Within r2SCAN meta-GGA, Ba$_6$NiCu [No. 163] is found to have an energy of formation of 0.04 eV/atom.

Within r2SCAN meta-GGA, Sr$_8$MgMn$_3$Ge$_8$O$_4$S$_{24}$ [No. 82] is found to have an energy of formation of -1.49 eV/atom.